Computed values

r2SCAN+rVV10 gives the (001) surface of PdNiGeSi [P21/m] (18.0 Å film) a surface energy γ of 1.62 J m-2.

DFT (PBE) gives the (11-20) surface of GaAlN2 [P3m1] (4.8 Å film) a surface energy γ of 1.99 J m-2.

DFT (PBE) gives the (11-20) surface of TaSiC2 [R3m] (4.8 Å film) (remark: doubtful: it includes the strain energy of another functional's geometry) a surface energy γ of 1.96 J m-2.

Buckingham (force field) gives a (001) slab of TiO$_{2}$ (titania) [Pnma, orthorhombic] (film 9.1 angstroms in thickness) a surface energy γ of 0.74 J m-2. In experiments on TiO2 (rutile, P42/mnm), the mean surface energy is 2.2 J/m² (surface enthalpy).

PET-OMAD-S (machine-learned potential) gives the (110) CuAgTi$_{2}$ surface [P4mm, tetragonal] (film 6.7 angstroms in thickness) a surface energy γ of 1.85 J m-2.

DFT (LDA) predicts that the (001) B20 cobalt monosilicide surface (film 13.2 angstroms in thickness) (remark: doubtful: it includes the strain energy of another functional's geometry) has a surface energy γ of 2.38 J m-2.

DFT (LDA) predicts that the (110) surface of half-Heusler LuPtBi [F-43m] (6.9 Å film) has a surface energy γ of 1.32 J m-2.

PET-OMat-S (machine-learned potential) predicts that a (100) slab of Mn$_{2}$Sb (dimanganese antimonide) [P4/nmm, tetragonal] (film 7.7 angstroms in thickness) (remark: not the ground state; doubtful: the cells may differ in a second way, such as a distortion that only some of them made, so their differences needn't come from the stated change) has a surface energy γ of 1.02 J m-2.

DFT (PBEsol) gives a (10$\bar{1}$0) slab of TiAl (titanium aluminide) [P$\bar{3}$m1, trigonal] (film 10.2 angstroms in thickness) (remark: doubtful: it includes the strain energy of another functional's geometry) a surface energy γ of 1.63 J m-2.

PET-OMAD-S (machine-learned potential) gives the (11$\bar{2}$0) TiScCN surface [R3m, rhombohedral] (film 4.7 angstroms in thickness) a surface energy γ of 3.22 J m-2.

DFT (r2SCAN) predicts that the (311) Cu$_{2}$Co surface [Fm$\bar{3}$m, cubic] (film 8.2 angstroms in thickness) (remark: doubtful: it includes the strain energy of another functional's geometry) has a surface energy γ of -0.19 J m-2.

PET-MAD-S 1.6 (machine-learned potential) predicts that the (100) Ti$_{3}$CN$_{2}$ surface [C2/m, monoclinic] (film 13.5 angstroms in thickness) has a surface energy γ of 3.63 J m-2.